PET-OMat-S (machine-learned potential) predicts that CNNbTa (P-6) has a volume of 12 Å³/atom. DFT-PBE gives ordered Mg0.5Cd0.5SnO3 (R3) ((0001) in-plane biaxial strain of +2%) an effective mass of electrons of 0.20 m0. MACE-MPA-0 (machine-learned potential) gives Al2CuIr (P4/mmm) an incompressibility of 179 GPa. PBE+D4 gives As2Mg4S (P4/mmm) a density of electronic states g(E) within roughly 0.2 eV on either side of the Fermi level of 0.375 states/eV per atom. SevenNet-l3i5 (machine-learned potential) gives Ta6BSi2 (P-62m) (remark: without LO-TO splitting) a highest optical phonon frequency at Γ of 479 1/cm. DFT-r2SCAN gives Cl6Cs2NaSc (P4/mmm) (at 8 GPa) (remark: doubtful) an effective mass of electrons of 1.57 m0. SCAN predicts that rhombohedral BiFeO3 (R3c) (-3% biaxial strain in the (0001) plane) (remark: not the ground state) has a magnetic moment of 1.0 μ_B/atom. In experiments on BiFeO3 (perovskite), the saturation moment per atom is 0.01 μB (in a saturating field, 5 K, weak ferromagnetism of canted antiferromagnet, epitaxial film, SQUID magnetometry). LAK gives CGe2Si (P-4m2) ((100) in-plane biaxial strain of -2%) a volume of 16 Å³/atom. DFT-PBEsol gives Al4NiPtRu2 (R-3m) a calculated band-gap energy of 0.0 eV. DFT-r2SCAN predicts that alpha-B (R-3m) ([1-100] axis strained uniaxially by -0.75%) has a strain energy of 0.583 meV atom⁻¹ and a tension-positive uniaxial stress of -3.258 GPa. DFT-PBEsol gives 4H-CSi ([11-20] axis strained uniaxially by +2%) a calculated band-gap energy of 1.9 eV. In experiments on unstrained CSi (4H, P63mc), the band gap is 3.2 eV (300 K). DFT-PBE gives BLaPd3 (Pm-3m) (at 8 GPa) a density of electronic states g(E) within roughly 0.2 eV on either side of the Fermi level of 0.883 states/eV per atom. DFT-PBE gives CaHfO6PbTi (I-4) ((110) in-plane biaxial strain of +1%) a length of lattice vector c of 8.225 Å, a ρ of 7.266 g/cc, a ⟨dNN⟩ of 2.099 Å, a minimum distance from O to its nearest neighbors of 1.962 Å, a longest O–neighbour distance in the first coordination sphere of 2.147 Å and a lattice strain perpendicular to the (110) planes of -0.732 %. GW (G0W0@PBEsol) predicts that Bi2S3 (R-3m) has a calculated smallest valence-to-conduction band gap at the same k-point of 0.878 eV. Experiment gives Bi2S3 (Pnma) a smallest direct gap of 1.7 eV (electrodeposited film). DFT (LDA) gives ordered GeS0.5Te0.5 (Pm) ((001) in-plane biaxial strain of -0.8%) a volume of 23 Å³/atom. GW (G0W0@PBE) gives orthorhombic SeSn (Pnma) ([010] axis strained uniaxially by +1.5%) a calculated band-gap energy of 0.9 eV. In experiments on unstrained SeSn (orthorhombic, Pnma), the band gap is 0.9 eV.